Simulation summary

## Al₂O₃ (amorphous, 7.2 surface F per nm²), Cl atom (bonded to Cl) of intact adsorbed Cl2, adsorbate coverage of 0.90 per nm²
r²SCAN+rVV10 results
remark: one small patch, and a learned potential made the glass; the surface is metastable, as it has a lower form
r(Cl-Cl): 2.01 Å
height along the surface normal, measured from the adsorbate-free slab's topmost heavy atom: 0.8 Å